1. NO_Se substitutional complex in monolayer 1T-PtSe₂ without substrate: DFT-HSE06 (remark: depends on the cell's size; a hybrid suits the metal reservoir poorly; a lower bound, as the guest's own compounds aren't counted; not checked against measurements) formation energy when neutral (Pt-rich, with N from N2 gas and O from O2 gas) 1.18 eV, formation energy when neutral (Se-rich, with N from N2 gas and O from O2 gas) 1.96 eV
2. Nb_Mo+O_Te complex, two substituents on neighbouring sites, in isolated free-standing monolayer 2H-MoTe₂: DFT-HSE06 (remark: not checked against measurements) formation energy when neutral (from bcc Nb, O2 gas, bcc Mo and solid Te) -2.44 eV
3. adsorbed Ni atom on an isolated MoS₂ monolayer (2H polytype) with both in-plane lattice constants expanded by 4%: r²SCAN+rVV10 (remark: not checked against measurements) formation energy when neutral (from fcc Ni) 1.41 eV
4. adsorbed Au atom on an isolated WSe₂ monolayer (2H polytype) with both in-plane lattice constants expanded by 4%: DFT-HSE06 (remark: not checked against measurements) formation energy when neutral (from fcc Au) 2.48 eV
5. substitutional Cl on an outer-layer S site of a free-standing TiS₃ monolayer: DFT-HSE06 (remark: not checked against measurements) formation energy when neutral (from Cl2 gas and α-S) 0.41 eV
6. Pt on S's site in free-standing monolayer 1T-HfS2: r²SCAN+rVV10 (remark: a lower bound, as the guest's own compounds aren't counted; not checked against measurements) formation energy when neutral (Hf-rich, with Pt from fcc Pt) -0.06 eV, formation energy when neutral (S-rich, with Pt from fcc Pt) 2.54 eV
7. Se_S in free-standing monolayer penta-PdS₂: DFT-HSE06 (remark: a hybrid suits the metal reservoir poorly; a lower bound, as the guest's own compounds aren't counted; not checked against measurements) formation energy when neutral (S-rich, with Se from solid Se) 0.05 eV, formation energy when neutral (Pd-rich, with Se from solid Se) -0.59 eV